clean Ru(0001), reaction SiH2Cl* → SiH2* + Cl* (further dissociation; following SiH2Cl2 → SiH2Cl* + Cl*; the grafted Si is bonded to three Ru of the surface), 1.01 nm² slab cell / r²SCAN+rVV10 (remark: a ligand had already left the adsorbed group, unlike in the equation; the starting fragment isn't quite the equation's) / Bader partial charge of the reacting ruthenium atom at the transition state: 0.03 e / Bader partial charge of the reacting silicon atom at the transition state: 0.72 e / Bader partial charge of the reacting chlorine atom at the transition state: -0.54 e
InGaZnO4 (amorphous, quench rate = 270 K/ps), In atom (bonded to 6 O; 3.91 Å from the defect) at an O vacancy holding one H (charge -1; as H on metal; the missing O was bonded to 2 In, 1 Ga and 1 Zn; nearest metals Ga at 1.8 Å, Zn at 1.9 Å, In at 2.3 Å, In at 3.5 Å and In at 3.6 Å) / r2SCAN meta-GGA (remark: such values missed their lab check, which had only other elements; a learned potential made the glass; metals trap two of the electrons, and in HSE06 such forms are almost never as stable as charge +1; includes a lasting rearrangement of the glass) / indium-115 quadrupolar coupling C_Q: -132 MHz / asymmetry parameter of the nuclear quadrupole interaction: 0.77
Ir(111) surface with a 1/4 ML (2×2) oxygen overlayer in fcc hollow sites, reacted BH3 (split into B (on Ir and O), 2 × H (on Ir) and OH (with O from the slab, with no bond to the surface)), adsorption density 0.98 nm⁻² / r²SCAN on r²SCAN+rVV10 geometries (remark: other products may be lower) / work function with the adsorbate present: 5.41 eV
gas-phase ion-pair formation e⁻ + S2 → S⁺ + S⁻ + e⁻, parent molecule: disulfur / PBE0-D3(BJ)//ωB97X-D3(BJ) (remark: not checked against measurements) / E_th (thermochemical, 0 K): 12.92 eV
glassy Ta3N5, reaction Ta-N + HF → Ta-F + H-N of one molecule with one Ta-N bond, scission of a representative 2.07 Å bond, with 5 N around the attacked tantalum and 3 Ta around the leaving nitrogen, whose other bonds lie 103° and 121° from it / r²SCAN+rVV10 (remark: a learned potential made the glass; other bonds change too; the molecule splits at another bond first; the attacked bond doesn't fully break) / ΔE_ZPE for the reaction (starting from the free gas and the empty glass): 0.09 eV
SiOCH, modeled as methylated amorphous SiO2 with 2.8 Si-CH3 and 1.4 OH per nm², reaction O-H* + Si(nPr)(OMe)3 → O-Si(nPr)(OMe)2* + MeOH (Si(nPr)(OMe)3 = trimethoxy(propyl)silane), lateral cell area: 1.45 nm² / rev-vdW-DF2//r²SCAN+rVV10 (remark: r2SCAN+rVV10 missed its lab check on barriers; one patch of a glass that a learned potential made; the saddle covers only part of the step; the slab may have a lower form) / activation barrier relative to the adsorbed state: 1.17 eV / transition-state energy relative to the separated reactants: 0.24 eV
1T-HfS2, tungsten atom occupying a hafnium lattice site / HSE06 hybrid DFT / highest thermodynamically stable charge state: 2 e / lower end of the stable charge-state range: -1 e
wurtzite AlN with Mg on 12.5% of the cation sites and compensating vacancies on 4.17% of the N sites, stress-free, one quasi-random Al42Mg6N46 cell, single domain / r2SCAN meta-GGA (remark: not checked against measurements) / elastic stiffness constant C11: 337 GPa / elastic stiffness constant C12: 125 GPa / elastic stiffness constant C13: 101 GPa / elastic stiffness constant C33: 299 GPa / elastic stiffness constant C44: 102 GPa
bixbyite In2O3 (Ia-3), zinc atom occupying an indium lattice site, In site with C2 symmetry, charge state -1, free-carrier scattering neglected, defect concentration 1 × 10²⁰ cm⁻³ / r²SCAN + T-matrix and Boltzmann transport (remark: this method missed its lab check on dopants that give free carriers) / average mass-only phonon-defect scattering rate at 0.5 THz: 0.0029 ns⁻¹ / average mass-only phonon-defect scattering rate at 1 THz: 0.044 ns⁻¹ / average mass-only phonon-defect scattering rate at 1.5 THz: 0.22 ns⁻¹ / average mass-only phonon-defect scattering rate at 2 THz: 0.72 ns⁻¹ / average mass-only phonon-defect scattering rate at 3 THz: 4.2 ns⁻¹ / average mass-only phonon-defect scattering rate at 4 THz: 17 ns⁻¹
3C-SiC (F-43m), boron atom occupying a carbon lattice site, charge state -1, free-carrier scattering neglected, defect concentration 1 × 10²⁰ cm⁻³, T = 300 K, RTA / HSE06 (partly with r²SCAN force constants) + T-matrix and Boltzmann transport (remark: the same calculation in r2SCAN missed its lab check on dopants that give free carriers; the defect's scattering is probably a little low; the change in the bonds probably reaches beyond the atoms calculated) / frequency below which phonons carry 50% of the heat: 5.1 THz / phonon mean free path ℓ at which the normalised accumulated κ is 50%: 700 nm
Mo(NMe2)4 adsorbed on bare Cu(111), molecular adsorbate, areal density 0.67 nm⁻² / rev-vdW-DF2 (remark: the same calculation in r2SCAN+rVV10 missed its lab check) / adsorbate binding energy E_b (more negative = stronger binding): -1.31 eV
S substituting for Ti at the coincidence interface of C54 TiSi2(001) with two sheets of graphene, one solute atom per 0.59 nm², matched at 1:4 surface cells, rotated by 0.1°, graphene strained by -2.8% and -3.4%, with a the shortest axis and c the longest / r²SCAN+rVV10 (remark: the same calculation in r2SCAN missed its lab check; an idealized interface, with no sites tried inside the graphene) / effect of solute on work of separation, per solute atom, Rice-Wang (positive = cohesion-enhancing, negative = embrittling), TiSi2-side fracture surface carrying the solute: -1.50 eV / W_sep(segregated) − W_sep(clean) per unit area, solute on the TiSi2 fracture surface: -0.41 J m-2
amorphous Si3N4 with 4.3 NH2 and 4.3 NH per nm², reaction [C2H3O2]* + HfCpCl3 → Cl* + [C2H3O2]Hf(C5H5)Cl2 (HfCpCl3 = trichloro(cyclopentadienyl)hafnium) at a full inhibitor layer of acetic acid (bound by AcOH + NH2* → C2H3O2* + NH3; 4.3 per nm²), 1.16 nm² cell, gas at 10 Pa / transition-state theory on ωB97M-V//r²SCAN+rVV10 (remark: not checked against measurements; from a constrained structure, not a true saddle; its edge-sharing tetrahedra may be unusually reactive; one patch of a glass that a learned potential made; the slab has a lower form; the true top may be higher; with estimated vibrations) / Arrhenius activation energy of the surface reaction starting from the adsorbed state at 250 °C: 1.52 eV / log10(k/s⁻¹) from the adsorbed state at 250 °C: -1.5 / log10 of the reactive sticking probability at 250 °C: -10.3
ferroelectric orthorhombic ZrO2, interstitial nitrogen atom / HSE06 hybrid DFT (remark: a lower state may be missing; a further charge may be stable; this method missed its lab check) / highest thermodynamically stable charge state: 3 e / lower end of the stable charge-state range: -3 e
reaction Al(CH3CH(CH2)CH3)2(Cp)* → Al(CH3CH(CH2)CH3)(Cp)* + CH3CH(CH2)CH3* on Al-terminated Al3Ti(110) / harmonic transition-state theory on optB88-vdW//rev-vdW-DF2 (remark: the same calculation in rev-vdW-DF2 missed its lab check on barriers; the path may rise further; only an estimate, as no saddle converged) / log10 of the forward rate coefficient in s⁻¹ at 200 °C: 5.2 / log10 of the forward rate coefficient in s⁻¹ at 300 °C: 6.5 / log10 of the forward rate coefficient in s⁻¹ at 400 °C: 7.4 / log10(k_rev/s⁻¹) at 300 °C, per site at unit coverages: 1.1 / log10 of the reactive sticking coefficient at 300 °C: -3.7
WO2I* → WOI* + O* on the Si-terminated tetragonal WSi2(112) surface / rev-vdW-DF2 (remark: this method missed its lab check; the saddle has no imaginary mode on a rigid slab) / energy barrier for the surface reaction from the adsorbed initial state: 1.16 eV
a bilayer of α-In2Se3 (fourfold side down) on α-In2Se3 (fourfold side up) in AcBbA BcCaB stacking, under a vertical pressure of 0.5 GPa, sites lettered from the bottom, anions in capitals / DFT-LDA (remark: not checked against measurements; a layer's own planes slip at some shifts, so it may keep its form only by symmetry) / interlayer distance between facing atomic planes: 2.811 Å / potential step (top vacuum minus bottom vacuum): -15.8 mV / rigid-layer shear (C) mode frequency: 14.6 cm-1 / LB mode frequency (rigid-layer approximation): 25.4 cm-1 / ΔV (electrostatic potential averaged over atomic sites, top layer − bottom layer): -17.6 mV
the aqueous conversion of [CoCl5(OH)]³⁻ (octahedral, singlet) to [CoCl5(OH)]³⁻ (octahedral, quintet) / ωB97M-V/SMD//B3LYP-D4 with no outer waters (remark: not checked against measurements; a closed shell was kept, though an open one is lower) / standard ΔG at 25 °C: -12.0 kJ mol⁻¹
intermetallic RhGa3 (Cmcm), DFT-r2SCAN optimised structure, a_0 < c_0 < b_0 / r²SCAN + Boltzmann transport with a constant mean free path (remark: this method missed its lab check) / n_H(295 K) from the magnitude of the mean Hall coefficient: 2.73 ×10²² cm⁻³ / Hall mobility μ_H at 295 K per nanometer of mean free path: 1.43 cm²/Vs
gaseous Ga3(NMe2)3H6 in the saturated vapor over solid Ga3(NMe2)3H6, molecular crystal, space group P21/c, 4 formula units per primitive cell / PBE0-D4//rev-vdW-DF2 (remark: the same calculation in rev-vdW-DF2 missed its lab check on differences between like compounds; melting and decomposition are ignored; this method overstates metal-organics' vapor pressures, on average over tenfold) / mole fraction at the temperature giving a vapor pressure of 1 Torr: 1
monoclinic Ga2O3, oxygen–oxygen defect pair (O_i–O_i), +2 charge state, on the oxygen site with 3 gallium neighbors between 1.84 and 1.94 Å / r2SCAN meta-GGA / average Bader charge of 2 O atoms 0.7 Å from the defect center: -0.15 e / average Bader charge of 2 O atoms 1.8 Å from the defect center: -0.62 e / Bader charge of one Ga atom 2.5 Å from the defect center (lower value of the 2 types at that distance): 1.93 e / partial charge q from Bader analysis of one Ga atom 2.5 Å away from the defect center, the higher in signed value of 2 types there: 1.99 e / QTAIM charge of a single O atom 2.5 Å away from the defect centre: -1.29 e / QTAIM charge of a single Ga atom 2.6 Å away from the defect centre: 1.90 e
wurtzite AlN, cadmium atom occupying an aluminum lattice site, total magnetization (μB): 2 for q = +1, 1 for q = 0 / r2SCAN meta-GGA (remark: this method missed its lab check) / (+/0) donor level above the valence band: 0.03 eV / (+/0) donor level below the conduction band: 4.88 eV
AlH3(N(CH3)3) adsorbed on Al/Ni-terminated NiAl(110) precovered with 12.8 Al per nm², simulation cell of 0.94 nm² in the surface plane / RPBE//rev-vdW-DF2 (remark: the same calculation in rev-vdW-DF2 missed its lab check on clean surfaces) / adsorption energy ΔE_ads (exothermic negative): -0.41 eV / coverage-induced change in adsorption energy from the clean surface (positive if weaker): 0.64 eV
N_O in amorphous Ga-Zn oxide (Ga:Zn = 1:1), charge +1, as N bonded to an O, with O bonded to Zn at 1.91 Å, Zn at 2.11 Å, and N bonded to Ga at 1.88 Å, Zn at 1.92 Å, Zn at 1.97 Å / r2SCAN meta-GGA (remark: a learned potential made the glass) / d(O–N): 1.504 Å / highest harmonic wavenumber of the defect with the host atoms frozen: 837 cm-1 / Bader charge of that O: -0.89 e / Bader charge of that N: -0.90 e
wurtzite ZnO (P63mc), phosphorus atom occupying a zinc lattice site, defects of charge +3 at 1 × 10²⁰ cm⁻³, no scattering by free electrons or holes / r²SCAN + T-matrix and Boltzmann transport (remark: this method missed its lab check on dopants that give free carriers; the defect's scattering is probably a little low) / κ_L (⊥ c, 300 K): 22.5 W/m-K / lattice thermal conductivity along the c axis at 300 K: 24.3 W/m-K
Co(0001) with a terrace Cl coverage of 1.2 nm⁻², etch step *Co + *Cl → CoCl(g) (the Co is an adatom, and takes Cl from the terrace), lateral cell area of 0.84 nm² / RPBE//r²SCAN+rVV10 (remark: not checked against measurements; the open-shell product is less sure) / energy change of reaction through to fully separated products: 2.81 eV / desorption energy of the volatile product: 2.66 eV
the reaction RhCp(CO)2* → Rh(CO)2* + (Cp)* on Rh(111) precovered with 5.1 H per nm², 1.57 nm² cell / harmonic transition-state theory on r²SCAN+rVV10//rev-vdW-DF2 (remark: the same calculation in rev-vdW-DF2 missed its lab check on clean surfaces' barriers; only an estimate, as no saddle converged; the slab's lower magnetic state isn't used; may be too fast, as any rise to the separated fragments isn't counted; DFT didn't follow the whole path) / log10 of the forward rate coefficient in s⁻¹ at 200 °C: 8.1 / log10 of the forward rate coefficient in s⁻¹ at 300 °C: 8.9 / log10 of the forward rate coefficient in s⁻¹ at 400 °C: 9.5 / log10 of the reactive sticking probability at 300 °C, assuming no blocking by the layer: 0.0
a single Pt adatom on monolayer MoS2 / r²SCAN+rVV10 / nearest-neighbour distance to S at the preferred adsorption site: 2.28 Å / vertical distance above the outermost atom of the clean surface, at the minimum-energy site: 1.21 Å / net atomic charge from Bader analysis at the most stable site: 0.09 e / absolute Hirshfeld spin moment of the adatom at its most stable site: 0.00 μB
LaCl3(10-10) surface, reaction La(hfac)2* + Cl* → La vacancy + LaCl(hfac)2(g) at a top La atom (originally bonded to 8 Cl), lateral cell area of 1.96 nm² / RPBE//r²SCAN+rVV10 (remark: not checked against measurements) / E_des of the etch product: 0.23 eV
Si0.5Ge0.5(100)-(2×1):Cl (1 Cl per dimer atom), reaction Cl* + SiHCl3 → H* + SiCl4, lateral cell area: 1.22 nm² / optB88-vdW//r²SCAN+rVV10 (remark: not checked against measurements; one random arrangement of the alloy) / adsorbed-product state energy with respect to the isolated reactants: -0.54 eV / reaction energy from the separated reactants to the separated products: -0.09 eV / E_des of the gaseous product: 0.45 eV
Σ3 [1-10] asymmetric tilt grain boundary joining the (55-1) and (117) planes in rocksalt ZrN / GGA-PBEsol (remark: not checked against measurements; a lower structure may exist) / grain boundary energy per unit area: 1.769 J m-2
Si dangling bond (backed by three O) with added H near the interface of SiO2 on Si(001) (model 4), 3.3 Å deep in a-SiO2, measured from interface 1 / HISS (remark: one site in one model; its depth differs with its charge; a lower structure may be missing; the same calculation in HSE06 missed its lab check) / binding energy referenced to a single H atom in vacuum (p-type limit with E_F at the Si VBM, positive for exothermic binding): 3.35 eV / binding energy relative to an isolated H atom with the Fermi level at Si midgap (positive = bound): 4.05 eV